Mo7V (R-3m) by DFT-r2SCAN -> D(E) averaged from about 0.4 eV below to about 0.4 eV above EF 0.525 states/eV per atom
Ti2C (Fd-3m) by DFT-HSE06 -> D(E) averaged from about 0.4 eV below to about 0.4 eV above EF 0.328 states/eV per atom
NiPdGe (P4/nmm), neutral N in an interstitial position (N_i), cell size N_atoms = 24 by DFT-PBEsol -> D(E) averaged from about 0.4 eV below to about 0.4 eV above EF 0.424 states/eV per atom
NiSi (Pmmn), Al dopant on a Ni site (AlNi), site fraction 1/16 by DFT-HSE06 -> D(E) averaged from about 0.4 eV below to about 0.4 eV above EF 0.275 states/eV per atom
Nb2Ta2SrO6 (P4/mmm), Ti dopant on a Ta site (TiTa), site fraction 1/6 by DFT-HSE06 -> D(E) averaged from about 0.4 eV below to about 0.4 eV above EF 0.145 states/eV per atom
Ga9ScY2 (P4/mmm), Lu dopant on an Y site (LuY), site fraction 1/4 by DFT-PBEsol -> D(E) averaged from about 0.4 eV below to about 0.4 eV above EF 0.373 states/eV per atom
TaHf3Sc4N8 (R-3m), Zr dopant on a Hf site (ZrHf), site fraction 1/6 by DFT-r2SCAN -> D(E) averaged from about 0.4 eV below to about 0.4 eV above EF 0.253 states/eV per atom
TiTa2Mo5 (I4/mmm) by HSE03 -> D(E) averaged from about 0.4 eV below to about 0.4 eV above EF 0.740 states/eV per atom
CaZn2Al2 (Cmme), Si substituting for Al (5-fold site), 1 in 12 by BEEF-vdW -> D(E) averaged from about 0.4 eV below to about 0.4 eV above EF 0.323 states/eV per atom
In3SbSe2 (I4/mmm), neutral Se antisite on the Sb site (SeSb), cell size N_atoms = 30 by DFT (LDA) -> D(E) averaged from about 0.4 eV below to about 0.4 eV above EF 0.329 states/eV per atom
Al7Rh2Ru5 (P2/m), Ag dopant on a Ru site (AgRu) (site 2 of 3), site fraction 1/10 by DFT (LDA) -> D(E) averaged from about 0.4 eV below to about 0.4 eV above EF 0.521 states/eV per atom
CaNiSi3 (I4mm), neutral Si vacancy (4-fold site), 25-atom cell by HISS -> D(E) averaged from about 0.4 eV below to about 0.4 eV above EF 0.233 states/eV per atom
ordered CaMg1.5Zn0.5 (P6_3/mmc), neutral N in an interstitial position (N_i), cell size N_atoms = 36 by DFT-PBEsol -> D(E) averaged from about 0.4 eV below to about 0.4 eV above EF 0.578 states/eV per atom
Sn2RhCo3Sc2 (Fmmm) by DFT-HSE06 -> D(E) averaged from about 0.4 eV below to about 0.4 eV above EF 0.269 states/eV per atom, spin polarization near EF 8.82 %, polycrystalline shear modulus in the Voigt-Reuss-Hill approximation 69.90 GPa, polycrystalline Young's modulus (Hill) 171.9 GPa, highest spin magnetic moment among all atomic sites 1.471 μ_B, formation energy referenced to the P4/mmm phases of ScCo2Sn and ScRh2Sn -36.65 meV/atom
FeZr5Sb3 (P6_3/mcm), Ni dopant on a Fe site (NiFe), site fraction 1/4 by DFT-r2SCAN -> D(E) averaged from about 0.4 eV below to about 0.4 eV above EF 0.604 states/eV per atom, spin polarization near EF 3.67 %, net spin magnetic moment per cell 5.128 μ_B, highest spin magnetic moment among all atomic sites 2.461 μ_B
NbHg2F6 (P-31m), neutral Nb antisite on the Hg site (NbHg), cell size N_atoms = 27 by r²SCAN+SOC -> D(E) averaged from about 0.4 eV below to about 0.4 eV above EF 0.220 states/eV per atom